Simulation summary

AlN (aluminum nitride), W at the Al position, +3 charge state, excluding phonon scattering by free carriers, isotropic average by PBEsol (partly with r2SCAN force constants) + T-matrix and Boltzmann transport (remark: the same calculation in r2SCAN missed its lab check on dopants that give free carriers; the defect's scattering is probably a little low) → lattice thermal conductivity at 300 K for a defect concentration of 1 × 10¹⁷ cm⁻³ 310 W/(m K), κL at 300 K with 1 × 10¹⁸ defects/cm³ 289 W/(m K), lattice heat conductivity for 1 × 10¹⁹ defects per cubic centimeter at 300 K 206 W/(m K), κ_latt(300 K) at a defect concentration of 1×10²⁰ cm⁻³ 80.0 W/(m K)
zinc-blende InP [F-43m], C on P's site, charge -1, no free-carrier scattering by r2SCAN + T-matrix and Boltzmann transport (remark: this method missed its lab check on dopants that give free carriers; the defect's scattering is probably a little low) → lattice thermal conductivity at 300 K for a defect concentration of 1 × 10¹⁷ cm⁻³ 64.2 W/(m K), κL at 300 K with 1 × 10¹⁸ defects/cm³ 63.7 W/(m K), lattice heat conductivity for 1 × 10¹⁹ defects per cubic centimeter at 300 K 59.5 W/(m K), κ_latt(300 K) at a defect concentration of 1×10²⁰ cm⁻³ 41.0 W/(m K), lattice thermal conductivity at 300 K for a defect concentration of 1 × 10²¹ cm⁻³ 19.9 W/(m K)
β-silicon nitride [P63/m], C at the N position, neutral defect with 1 unpaired electron, 2c nitrogen position on the 3-fold axis, 1e20 defects per cm³, direction-averaged by PBEsol (partly with r2SCAN force constants) + T-matrix and Boltzmann transport (remark: the same calculation in r2SCAN missed its lab check; leaves out scattering by the defect's spin or reorientation; this method makes the pure crystal's conductivity far too high) → LTC at 300 K with the defect modelled solely by its mass difference ΔM 162 W/(m K), lattice thermal conductivity κL at 300 K including only the force-constant perturbation of the defect 138 W/(m K)
4H-silicon carbide [P63mc], Ga at the Si position, 4H, hexagonal silicon site, -1 charge state, defect density 1e20 cm⁻³, electron-phonon scattering neglected by HSE06 (partly with r2SCAN force constants) + T-matrix and Boltzmann transport (remark: the same calculation in r2SCAN missed its lab check on dopants that give free carriers; the defect's scattering is probably a little low; from a small supercell, whose images affect the defect strongly) → lattice thermal conductivity perpendicular to the c axis at 300 K 236 W/(m K), κph(300 K) along c 207 W/(m K)